{"compound": "Al1 Cu1 Ti2", "space_group": "Pmmm, No. 47", "system": "neutral Ti-on-Al antisite defect (TiAl), supercell size: 32 atoms, reference: pure elements", "method": "PET-MAD-S 1.6 (machine-learned potential)", "formation energy E_f [eV]": 1.38}
{"compound": "Ge2 Si4 W3", "space_group": "Fmm2, No. 42", "system": "neutral Ge-on-Si antisite defect (GeSi) (next to 5 Si and 5 W), supercell size: 27 atoms, reference: pure elements", "method": "PBEsol", "remark": "doubtful: it includes the strain energy of another functional's geometry", "formation energy E_f [eV]": 0.59}
{"compound": "L12 MnPt3", "space_group": "Pm-3m", "system": "neutral Pt vacancy, 32-atom cell, Mn-rich", "method": "r2SCAN+rVV10", "remark": "doubtful: it includes the strain energy of another functional's geometry", "formation energy E_f [eV]": 1.58}
{"compound": "Al3 As2 B1 P2", "space_group": "P3m1, No. 156", "system": "neutral P-on-Al antisite defect (PAl) (next to 4 As), supercell size: 32 atoms, reference: pure elements", "method": "PBEsol", "remark": "doubtful", "formation energy E_f [eV]": 2.09}
{"compound": "ordered In1.5Al0.5O3", "space_group": "R3, No. 146", "system": "neutral vacant In site (VIn) (site 1 of 3), supercell size: 40 atoms, reference: pure elements", "method": "PBE", "formation energy E_f [eV]": 7.70}
{"compound": "rhombohedral graphite (C)", "space_group": "R-3m, No. 166", "system": "neutral lattice vacancy (VC), supercell size: 32 atoms, reference: pure elements", "lab value": "C (graphite, P63/mmc): vacancy formation energy 7 eV", "method": "rev-vdW-DF2", "formation energy E_f [eV]": 7.94}
{"compound": "Nb3 S4 Se4 Ta1", "space_group": "P3m1, No. 156", "system": "neutral S self-interstitial (S_i), supercell size: 36 atoms, reference: pure elements", "method": "r2SCAN+D3(BJ)-ATM", "remark": "doubtful: it includes the strain energy of another functional's geometry", "formation energy E_f [eV]": 1.78}
{"compound": "Mo2 P4 Ta1 W1", "space_group": "Amm2, No. 38", "system": "neutral vacant Mo site (VMo) (site 1 of 2), supercell size: 24 atoms, reference: pure elements", "method": "PBEsol", "formation energy E_f [eV]": 2.34}
{"compound": "C4 Mo1 Ta2 W1", "space_group": "Amm2, No. 38", "system": "neutral vacant Ta site (VTa) (site 1 of 2), supercell size: 24 atoms, reference: pure elements", "method": "revTPSS", "remark": "doubtful: it includes the strain energy of another functional's geometry", "formation energy E_f [eV]": 5.31}
{"compound": "Al3 S4", "space_group": "Fd-3m, No. 227", "system": "neutral vacant Al site (VAl) (6-fold site), 56-atom cell, Al-rich growth conditions", "method": "AM05", "remark": "doubtful", "formation energy E_f [eV]": -1.38}
{"compound": "Se1 Sr3 Te2", "space_group": "P-6m2, No. 187", "system": "neutral vacant Sr site (VSr) (next to 3 Se and 3 Te), supercell size: 24 atoms, reference: pure elements", "method": "PBEsol", "formation energy E_f [eV]": 5.79}
{"compound": "C1 N2 Nb1 W2", "space_group": "P-6m2, No. 187", "system": "neutral vacant W site (VW), supercell size: 24 atoms, reference: pure elements", "method": "PET-MAD-S 1.6 (machine-learned potential)", "formation energy E_f [eV]": 1.06}